DFT results

Within DFT (LDA), a free-standing 2D crystal of orthorhombic AgF₂ (4-layer) is found to have a WF of 7.1 eV.

Within DFT (PBE), the (010) surface of Cd5S3Se2 (space group Cm) (6.4 Å film) is found to have an ionisation energy of 5.8 eV.

Within PBE+D3(BJ), a substitutional As impurity at the Se site (AsSe) (site 1 of 3) in MoSe₃Te₅W₃ (space group Pm, no. 6) (1 out of 6) is found to have a ΔE_sub of 1.0 eV.

Within DFT (LDA), PtZnZr₄(100) surface (space group C2/m, no. 12) (slab thickness = 5.4 Å) (remark: doubtful: it includes the strain energy of another functional's geometry) is found to have a surface energy γ of 2.4 J m⁻².